DFT results

VMoS2Se2 (P-6m2), point defect I_S, 1 of 8 replaced | DFT (LDA) | total magnetic moment per cell 0.001 μ_B | largest on-site spin moment 0.002 μ_B
Zr3GeO8 (I-42m), neutral point defect Vac_Zr (4-fold site), supercell of 24 atoms | DFT-PBEsol | total magnetic moment per cell 3.999 μ_B | largest on-site spin moment 0.549 μ_B
BaSrTi2O6 (Cm), N substituting for O (site 4 of 4), 16.7% N | DFT (LDA) | total magnetic moment per cell 1 μ_B | largest on-site spin moment 0.281 μ_B
Mg2Zn4S3Se3 (P3m1), Ga substituting for Zn (site 2 of 4), 1 in 12 | DFT-PBEsol (remark: doubtful: the moment doesn't fit the electron count, so bands are partly filled on this k-mesh) | total magnetic moment per cell 0.875 μ_B | largest on-site spin moment 0.240 μ_B